Calculated properties

The band of the symmetric Ga-C stretch of CH3 bonded to Ga (mixed with the Ga-O stretch of O bonded to Ga and Si; motion of the slab's own bonds; 2 modes per cell) at the reacting site after the step O-H* + GaMe3 → O-GaMe2* + CH4 on α-cristobalite SiO2(101) with 4.9 single silanols per nm² (1.6 nm² cell) was studied in rev-vdW-DF2 (remark: not checked against measurements; the product may have lower forms; less sure, as it couples to atoms that were held), where its infrared intensity per cell for polarization perpendicular to the surface equals 13 km/mol.